- rock-salt OSr (Fm-3m, No. 225): DFT-PBEsol Hill shear modulus 59.47 GPa, Hill-averaged Young's modulus 147.3 GPa, elastic tensor component C11 185.5 GPa, elastic tensor component C12 47.92 GPa, elastic tensor component C44 53.96 GPa; vs experiment: shear modulus = 59 GPa (cubic, 293 K, polycrystal average from single-crystal data), Young's modulus = 142.3 GPa (300 K, Hill average of single-crystal elastic constants), C11 = 170 GPa (298 K), C12 = 43.5 GPa (cubic, single crystal, 300 K), C44 = 59 GPa (cubic, single crystal, 300 K)
- tetragonal NWZr (P4/nmm, No. 129): DFT-PBEsol a 2.997 Å, unit-cell edge length c 9.466 Å, calculated density 11.29 g/cm^3, average nearest-neighbor distance ⟨d_NN⟩ 2.189 Å